Calculated properties

Ce-substituted polar orthorhombic HfO2 (12.5% of cation sites) with plane-by-plane dopant filling of adjacent cation planes normal to the Pca2_1 c axis, σ = 0, Hf28Ce4O64 cell, lowest unconstrained +P → −P path found for 32 f.u.; r2SCAN+rVV10; average volume per cation in the transition-state structure: 34.12 Å^3; theoretical band gap E_g (at the transition state): 2.46 eV
P-substituted Ge (Fd-3m, dopant site fraction 3.12%, dopant density 1.4×10²¹ cm⁻³), periodic arrangement of neutral dopant atoms, undoped bulk r2SCAN cell dimensions, without spin-orbit coupling, E_CBM evaluated at L; LAK on r2SCAN geometries (remark: not checked against measurements; the Fermi level is uncertain; the sampled k-points may miss some valleys); penetration of the Fermi level into the conduction band: 0.485 eV
the reaction NbCl5* → NbCl4* + Cl* on Si-terminated NbSi2(10-12); r2SCAN+rVV10//rev-vdW-DF2 (remark: the same calculation in rev-vdW-DF2 missed its lab check; the surface itself rearranges; it probably has a faster way to split); activation barrier relative to the adsorbed reactant: 0.08 eV; saddle-point energy with respect to the gaseous reactant: -2.57 eV
gas-phase dissociative electron attachment e⁻ + tBu-amd → CH3CNC(CH3)3 + NtBu⁻, parent molecule: the neutral radical of the N,N'-di-tert-butylacetamidinato ligand; r2SCAN-D4//ωB97X-D3(BJ) (remark: not checked against measurements); 0 K thermochemical limit for the reaction: 2.71 eV
a-In–Ga–Zn–O with cation ratio In:Ga:Zn = 5:1:6, O atom (bonded to 3 In and 1 Zn at 1.94 to 2.25 Å), defect-free, melt-quenched sample 3; r²SCAN (remark: such values missed their lab check; a learned potential made the glass; the sign means little, as η is near 1); ¹⁷O quadrupole coupling C_Q (eQV_zz/h): -1.93 MHz; electric-field-gradient (EFG) asymmetry η: 0.94
fluorinated β-Ga2O3(010), with 11.6 F per nm², reaction Ga(OH)3* → Ga vacancy + Ga(OH)3(g) at a top Ga atom (originally bonded to 3 F and 2 O), 1.37 nm² cell; RPBE//r2SCAN+rVV10 (remark: not checked against measurements; a state may be metastable; the surface is metastable, as it has a lower form); E_des of the etch product: 2.68 eV
Si, Ni_Si center, charge -1, spin 1/2, about Cs symmetry, nucleus: Si with 4 Si at 2.35 to 2.36 Å, 3.85 Å from the atom with the most spin, mean of 2 alike; DD-PBE0 on HSE06 geometries (remark: not the lowest state that a search found; the ground state is unsure; the isotropic part lacks core polarization); isotropic part of the ²⁹Si hyperfine tensor: -26.0 MHz; anisotropic ²⁹Si hyperfine constant b (A∥ = a + 2b): -3.83 MHz
MoSi2 (C11b), (112)[1-10] symmetric tilt GB, Ag on Si site, substituted for the most compressed Si atom, one solute atom per 0.82 nm² of grain boundary; r²SCAN (remark: not checked against measurements); impurity segregation energy with respect to a substitutional lattice site in bulk MoSi2 (negative if bound): -0.04 eV
gas-phase dissociative ionization e⁻ + styrene → Ph⁺ + C2H3 + 2 e⁻; B2GP-PLYP-D3(BJ)//ωB97X-D3(BJ) (remark: this method's mean absolute error is over its lab check's limit); 0 K thermochemical limit for the reaction: 13.12 eV
anatase TiO2 with 1 Y for Ti and 1 Ta for Ti in 16 formula units, lowest arrangement found, stress-free, space group P1, the ideal anatase cell's axes a ≤ b; r2SCAN+rVV10 (remark: not checked against measurements); a: 3.806 Å; unit-cell dimension b: 3.808 Å; unit-cell dimension c: 9.715 Å; cell volume per formula unit: 35.21 Å^3; maximum deviation of the cell angles from 90°: 0.4 degrees
a-SiBCN containing 8 at.% H (Si28B24N54C8H10 cell), reaction B-C + H2 → B-H + H-C of one molecule with one B-C bond, lowest of all such bonds tested; r2SCAN+rVV10 (remark: this method missed its lab check on reaction energies; the glass is a bond-switching model; this glass's gap and easiest reactions may be those of defects; the attacked bond doesn't fully break); reaction energy relative to the gas-phase molecule and the pristine glass (negative = exothermic): -1.26 eV
hydroxylated bixbyite In2O3(111) with 3.4 bridging OH/nm², reaction O-H* + ZnCl2 → O-ZnCl* + HCl (first ligand exchange), in-plane supercell area 1.78 nm²; rev-vdW-DF2//r2SCAN+rVV10 (remark: r2SCAN+rVV10 missed its lab check on barriers); transition-state energy relative to the adsorbed state: 1.80 eV; transition-state energy relative to the separated reactants: -0.15 eV; reverse reaction barrier measured from an intermediate: 0.36 eV; overall energy barrier including desorption (largest rise from any state to a later one): 2.01 eV
amorphous InGaZnO4 (cooled at 270 K/ps), O atom (bonded to 2 In and 2 Zn; 2.66 Å from the defect) at interstitial H (charge -1; as a hydroxyl; nearest metals Zn at 2.6 Å, In at 2.7 Å, In at 2.7 Å, In at 2.7 Å and In at 2.9 Å); r²SCAN (remark: not checked against measurements; a learned potential made the glass; it may ionize in a larger cell; metals trap two of the electrons, and in HSE06 such forms are almost never as stable as charge +1; without the cell's charged background, about 0.2 eV higher per unit of positive charge; with the core hole its sign may differ); initial-state oxygen 1s core-electron binding energy minus its mean value in the film without defects: -0.46 eV; initial-state O 1s core-level binding energy shift relative to the same atom in the defect-free structure: 0.04 eV
ordered Hf0.5Zr0.5O2 (No. 4), C_Hf center, ordered alloy, at the chemical-potential limit that minimizes the defect formation energy, μ_C = -1.89 eV and μ_Hf = -9.21 eV referenced to the elements; r2SCAN with HSE06 band edges (remark: an unsure finite-size correction; not checked against measurements); formation energy (charge -4, Fermi level at VBM): 19.70 eV
gas-phase dissociation ZnEt2(SMe2)⁺ → ZnEt(SMe2) + C2H5⁺; ωB97M-V//ωB97X-D3(BJ) (remark: not checked against measurements); E_diss at 0 K: 3.66 eV
amorphous Al2O3 with 7.2 OH/nm², dicarbonyl(methylcyclopentadienyl)(nitrosyl)molybdenum adsorbed on a full inhibitor layer of acetic acid (bound by AcOH + OH* → C2H3O2* + H2O; 5.4 per nm²), less one molecule per cell,, in-plane cell area 1.11 nm²; r2SCAN+rVV10 (remark: not checked against measurements; one patch of a glass that a learned potential made; the reference layer relaxed to a lower form; the slab has a lower form); E_ads of the molecule (negative = bound): -0.89 eV